DFT results

PET-OMAD-S (machine-learned potential) run on NbMo₈ (110) [No. 139], 20.0 Å thin film finished: surface energy per unit area = 3.0 J/m^2
hybrid DFT (HSE06) run on Cs₂SeCl₆ (110) [No. 225], 14.5 Å thin film finished: E_vac − E_VBM = 7.2 eV
hybrid DFT (HSE06) run on Co₃Zn (11-20) [No. 166], 6.3 Å thin film (remark: doubtful: it includes the strain energy of another functional's geometry) finished: surface energy per unit area = 1.7 J/m^2
DFT (PBEsol) run on Ca2Pd3, (110) film, about 9 Å thick, with La for the outermost Ca finished: average nearest-neighbor distance ⟨dNN⟩ = 2.690 Å, thickness t measured between outermost atomic centres = 7.839 Å, substituent–host nearest-neighbor distance in the film = 2.665 Å
AM05 run on Ni₆Sn₇Bi [No. 6], Pb incorporated on the Sn sublattice (site 5 of 7), 1/14 substitution (remark: doubtful: it includes the strain energy of another functional's geometry) finished: substitution energy E_sub = 0.7 eV
DFT (r2SCAN) run on Nb8V2Mo, (100) film, about 8 Å thick (on the ordered crystal's own axes), with Ti for the outermost V finished: WF = 3.6 eV
HSE12s run on K2W2O7 [P21/c], (010) surface, 13.7 Å film finished: E_vac − E_VBM = 6.7 eV
hybrid DFT (HSE06) run on MnRhCl₆ [No. 5], two-dimensional (2D) nanosheet, thickness 1 layer finished: E_vac − E_CBM = 6.3 eV
hybrid DFT (HSE06) run on Pd₄Au₄Ag (100) [No. 139], 16.9 Å thin film finished: calculated band-gap energy = 0.0 eV
DFT (PBEsol) run on Rh₂Pt [No. 139] finished: frequency of the lowest Γ-point optical mode (negative values denote imaginary frequencies) = 124.9 cm^-1
DFT (r2SCAN) run on TiSi₄C₅ [No. 44] finished: lattice constant a = 3.116 Å, b lattice parameter = 15.78 Å, cell parameter along the c axis = 4.424 Å
mBEEF run on Sr₂GeNAs [No. 11] (remark: doubtful: it includes the strain energy of another functional's geometry) finished: E_f = -0.8 eV/atom
r2SCAN+rVV10 run on Ti₂MoAu [No. 123], neutral Mo on the Ti site, 32-atom supercell, referenced to the pure elements finished: energy of formation = 1.0 eV
hybrid DFT (HSE06) run on RbLiWO₄ (100) [No. 82], 11.5 Å thin film finished: calculated band-gap energy = 6.1 eV
DFT (r2SCAN) run on CuInSnSe4 [I-4] finished: atomic volume = 27 Å³/atom
DFT (LDA) run on VSn₃S₆Se₂ [No. 10], Pb incorporated on the Sn sublattice (site 2 of 3), 1/6 substitution finished: near-Fermi-level density of states (DOS, window half-width ≈ 0.4 eV) = 0.382 states/eV per atom, near-EF spin polarization = 32.62 %, total spin magnetic moment of the cell = 1.17 Bohr magnetons, maximum atom-resolved spin moment = 0.690 Bohr magnetons
PBEsol+U run on Cm3CdO4 [R-3m], neutral Cd vacancy, 32-atom cell finished: total spin magnetic moment of the cell = 0.469 Bohr magnetons, maximum atom-resolved spin moment = 6.574 Bohr magnetons
SCAN+rVV10 run on Au₅Cu₄Al [No. 123] finished: near-Fermi-level density of states (DOS, window half-width ≈ 0.4 eV) = 0.279 states/eV per atom
DFT (LDA) run on MgMnBi₂S₄Cl₂ [No. 12] (remark: not the ground state) finished: maximum atom-resolved spin moment = 4.659 Bohr magnetons
DFT (r2SCAN) run on Al5PAsSb3 [R3m], (11-20) surface, 4.2 Å film finished: E_vac − E_CBM = 3.6 eV
hybrid DFT (HSE06) run on La₃RuIn, (10-10)-cut slab, thickness ≈ 13 Å, indices referred to the ordered cell finished: WF = 2.9 eV
DFT (PBEsol) run on Be₂HgZnTe₄ (11-20) [No. 156], 6.3 Å thin film finished: E_vac − E_VBM = 5.4 eV
DFT (LDA) run on MgCd2ZnO4 [Cm], neutral Cd vacancy (site 4 of 4), 32-atom cell, from the pure elements (remark: doubtful: it includes the strain energy of another functional's geometry) finished: energy of formation = 5.6 eV
optPBE-vdW run on MgBrAt [C2/m], sheet, 2 layers finished: E_vac − E_CBM = 3.1 eV
hybrid DFT (HSE06) run on Zr₄Nb₄Ni [No. 139] finished: atomic volume = 19 Å³/atom
DFT (r2SCAN) run on OsBiSe (010) [No. 14], 9.6 Å thin film finished: surface energy per unit area = 1.0 J/m^2
DFT (r2SCAN) run on Hf2N2O [C2/m], (100) surface, 4.4 Å film finished: surface energy per unit area = 2.1 J/m^2
rVV10 run on Ge₈S₃Se₃Te₂ [No. 8] finished: hole conductivity effective mass (directional harmonic mean) = 0.752 m₀, shear modulus (VRH average) = 12.99 GPa, isotropic Young's modulus in the Voigt–Reuss–Hill (VRH) scheme = 33.44 GPa, Poisson's ratio (Voigt–Reuss–Hill average) = 0.287
PBEsol+DMFT run on rock-salt PbTe [Fm-3m], Mo substituting for Pb, 1 in 16 finished: maximum dynamically screened moment of a d shell in the paramagnetic state = 3.436 Bohr magnetons, max. instantaneous d moment = 3.619 Bohr magnetons
r2SCAN+rVV10 run on TiTa₂Si₄Ge₂ [No. 1] finished: calculated band-gap energy = 0.0 eV
hybrid DFT (HSE06) run on NbRh (001) [No. 10], 18.0 Å thin film (remark: doubtful: it includes the strain energy of another functional's geometry) finished: surface energy per unit area = 2.3 J/m^2
DFT (r2SCAN) run on V₃Cu₂ [No. 139], Zn incorporated on the Cu sublattice, 1/10 substitution finished: lattice constant a = 3.015 Å, cell parameter along the c axis = 13.89 Å, average distance from the impurity site to the 14 nearest atoms = 2.719 Å, atomic volume change ΔΩ/Ω0 = 0.649 %